At the r2SCAN on HSE06 geometries level, the F–Ti complex (F_O–Ti_Hf) in o-HfO2 (Pca21) (charge -1, spin 1, on the O site with 3 Hf at a mean 2.10 Å, about C1 symmetry, nucleus: F with 1 Ti at 2.20 Å, 2 Hf at 2.20 to 2.23 Å and 1 O at 2.45 Å, part of the defect, 2.2 Å from the atom with the most spin) (remark: the electron may be partly the host's own) shows a net spin on the atom (in its Voronoi cell) of 0.034 electrons.
At the PBEsol on HSE06 geometries level, Os on Si's site in 4H-SiC (P63mc) (4H polytype, charge +2, spin 1, on the quasi-cubic site of Si, about C3v symmetry, nucleus: Si with 4 C at 1.87 to 1.94 Å, 3.16 Å from the atom with the most spin, mean of 9 alike) shows a net spin on the atom (in its Voronoi cell) of 0.027 electrons.
At the PBEsol on HSE06 geometries level, Sc on Hf's site next to a vacancy of O in HfZrO4 (Pc) (polar orthorhombic phase, Hf and Zr in alternate (001) planes, charge 0, spin 1/2, on the O site with 2 Hf and 1 Zr at a mean 2.11 Å, about C1 symmetry, nucleus: Hf with 6 O at 2.02 to 2.22 Å, 3.61 Å from the atom with the most spin) shows a net spin on the atom (in its Voronoi cell) of 0.147 electrons.
According to PBEsol on HSE06 geometries, S on O's site in monoclinic ZrO2 (P21/c) (charge +1, spin 1/2, on the O site with 3 Zr at a mean 2.09 Å, about C1 symmetry, nucleus: Zr with 6 O at 2.06 to 2.27 Å and 1 S at 2.45 Å, 2.45 Å from the atom with the most spin) (remark: this charge is never the stable one) has a net spin on the atom (in its Voronoi cell) of 0.015 electrons.
According to r2SCAN on HSE06 geometries, Pt on Si's site next to S on Si's site in diamond cubic Si (Fd-3m) (charge 0, spin 1, about C3v symmetry, nucleus: Pt with 3 Si at 2.32 to 2.33 Å and 1 S at 2.42 Å, part of the defect and with the most spin) (remark: the ground state is unsure; sensitive to the k-mesh) has a net spin on the atom (in its Voronoi cell) of 0.444 electrons.